{"compound": "BaCaAg₄S₄", "space_group": "#12", "method": "r2SCAN+D3(BJ)", "remark": "doubtful: it includes the strain energy of another functional's geometry", "energy relative to the composition-weighted average of CaAg₂S₂ and BaAg₂S₂ in their P3̄m1 forms [meV/atom]": 24.04}